scalar-relativistic MP2 predicts that a neutral V atom interacting with a neutral Au atom in vacuum (lowest electronic state found, relative to the separated-atom limit) (remark: not checked against measurements) has a V(r = 0.8 Å) of 418.6 eV, a V(r = 0.9 Å) of 250.5 eV, a V(r = 1 Å) of 153.5 eV, a V(r = 1.1 Å) of 95.12 eV, a V(r = 1.2 Å) of 59.18 eV and a V(r = 1.3 Å) of 36.77 eV.
PBE0-D3(BJ) predicts that the gas-phase reaction Zr(NEt2)4 + HF → ZrF(NEt2)3 + HNEt2 (remark: not checked against measurements; the reactants first form a complex; the barrier from the reactants' complex may be much higher) has an enthalpy of activation at 298 K (one step, relative to separated reactants) of -46.8 kJ mol⁻¹ and an entropy of the transition state relative to the separated reactants at 298 K and 1 bar, single step of -158 J/(mol K).
BEEF-vdW on rescaled rev-vdW-DF2 geometries predicts that H_Al in Al3Ta(110) (Al-terminated, top-plane site) (H sits at the side of the vacancy, whose formation is included) (remark: the same calculation in rev-vdW-DF2 missed its lab check on pure metals) has a substitution energy (H taken from gaseous ½ H2, Al returned to solid Al) of 1.08 eV and an E_segr from a like site at 5.3 Å depth to this site (negative if exothermic) of -1.47 eV.
ωB97X-D3(BJ) predicts that gaseous Si(OMe)3⁻ (singlet, anion of: trimethoxosilicon) has a shortest Si–O bond length (central atom to ligand) of 1.721 Å, a maximum centre-to-ligand Si–O distance of 1.756 Å, an O-Si-O bond angle (min.) of 95 degrees and a maximum bond angle θ(O-Si-O) of 101 degrees.